DFT results

amorphous InGaZnO4 (a-InGaZnO4), O atom (bonded to 1 In, 1 Ga and 1 Zn; 3.09 Å from the defect) at interstitial H (charge +1; as a hydroxyl; nearest metals Zn at 2.3 Å, In at 2.5 Å, In at 2.6 Å, Ga at 2.8 Å and Zn at 3.0 Å) / LAK on r2SCAN geometries (remark: such values missed their lab check; a learned potential made the glass) / oxygen-17 quadrupolar coupling C_Q 4.86 MHz